- Br/Si(100)-(2×1) (two Br per dimer, one on each atom), one impact of a neutral 25 eV Kr atom, polar angle 0°, aim 0.1 Å from highest Si, trajectory clearing Br at 2.1 Å above the top by 0.77 Å and Si at the top by 0.10 Å, T_slab = 0 K: r2SCAN molecular dynamics (remark: not checked against measurements; one trajectory, not a mean) post-relaxation number of broken bonds between the remaining slab atoms 3, number of bonds formed in the slab between the remaining atoms after relaxation 5